Relaxed structures from a DFT study of the gas-phase ligand exchange Mo(CH3)3Cl2 + Al(CH3)3 → Mo(CH3)4Cl + Al(CH3)2Cl

They can include metastable forms and fragments. Learned potentials proposed many of the starting structures.

A free molecule (3 C, 2 Cl, 9 H and 1 Mo atoms, doublet), relaxed in ωB97X-D3(BJ):
15
pbc="F F F"
Mo 0.004 0.035 0.019
C 2.024 0.252 0.446
H 2.477 1.062 -0.143
H 2.195 0.398 1.521
H 2.463 -0.714 0.135
C -1.38 1.535 0.378
H -1.19 2.435 -0.223
H -2.323 1.067 0.034
H -1.472 1.775 1.447
C -0.642 -1.756 -0.81
H -1.138 -1.566 -1.772
H 0.268 -2.358 -0.972
H -1.317 -2.274 -0.116
Cl 0.373 0.89 -2.083
Cl -0.341 -0.781 2.139

A free molecule (4 C, 1 Cl, 12 H and 1 Mo atoms, doublet), relaxed in ωB97X-D3(BJ):
18
pbc="F F F"
Mo 0.315 0.653 0.177
C 1.669 -0.802 -0.54
H 2.281 -0.302 -1.311
H 1.159 -1.657 -1.012
H 2.324 -1.176 0.262
C 0.229 -0.734 1.768
H -0.504 -0.431 2.532
H 1.238 -0.758 2.217
H -0.015 -1.752 1.425
C -1.775 0.582 0.48
H -2.314 1.197 -0.257
H -2.171 -0.446 0.445
H -1.956 0.981 1.493
C -0.336 0.51 -1.828
H -1 -0.353 -1.994
H -0.914 1.428 -2.035
H 0.512 0.447 -2.527
Cl 1.258 2.611 0.706

The products' complex (1 Al, 6 C, 2 Cl, 18 H and 1 Mo atoms, doublet), relaxed in ωB97X-D3(BJ):
28
pbc="F F F"
Mo 0.321 0.813 0.651
C 0.577 2.662 -0.326
H 0.607 3.499 0.385
H 1.473 2.683 -0.967
H -0.306 2.763 -0.981
C 1.646 1.747 2.033
H 1.728 1.095 2.919
H 1.333 2.749 2.355
H 2.646 1.813 1.573
C -1.056 1.312 2.165
H -2.034 1.334 1.652
H -0.844 2.299 2.598
H -1.113 0.555 2.963
Cl 0.278 0.18 -1.824
Cl -1.312 -1.152 0.639
Al -1.019 -1.658 -1.55
C -2.704 -1.356 -2.473
H -2.577 -1.393 -3.568
H -3.138 -0.373 -2.223
H -3.451 -2.124 -2.207
C 1.815 -0.649 0.796
H 2.747 -0.215 0.399
H 1.974 -0.938 1.846
H 1.546 -1.535 0.204
C 0.055 -3.27 -1.729
H 0.983 -3.251 -1.136
H -0.518 -4.159 -1.413
H 0.343 -3.43 -2.783

The reactants' complex (1 Al, 6 C, 2 Cl, 18 H and 1 Mo atoms, doublet), relaxed in ωB97X-D3(BJ):
28
pbc="F F F"
Mo -0.069 -1.84 0.747
C 1.971 -1.532 0.725
H 2.266 -0.979 -0.176
H 2.243 -0.965 1.629
H 2.447 -2.526 0.747
C -1.408 -0.591 1.707
H -1.73 0.232 1.055
H -2.269 -1.223 1.986
H -0.931 -0.2 2.619
C -0.83 -3.456 -0.309
H -1.849 -3.185 -0.637
H -0.211 -3.603 -1.209
H -0.856 -4.372 0.297
Cl -0.354 -0.639 -1.268
Cl 0.113 -3.074 2.646
Al 0.058 1.8 -0.853
C -1.81 2.388 -0.621
H -2.188 2.327 0.414
H -1.892 3.449 -0.919
H -2.512 1.831 -1.266
C 1.201 1.777 0.757
H 2.229 1.431 0.565
H 1.286 2.823 1.108
H 0.805 1.209 1.616
C 0.935 2.164 -2.572
H 1.852 1.566 -2.713
H 0.273 1.961 -3.432
H 1.234 3.226 -2.644
